DFT results

crystal & method & result \\
\hline
Cmcm VB(001) on P63/mmc AuSn(10-10) & r2SCAN+rVV10 & work of separation 2.45 J m-2; d_min (film–substrate) 2.14 Å; work function of VB minus that of AuSn -0.308 eV \\
FeNi3(110)/ZrTe2(0001) stack & r2SCAN+rVV10 & work of separation 1.72 J m-2; d_min (film–substrate) 2.50 Å; work function of FeNi3 minus that of ZrTe2 -0.589 eV \\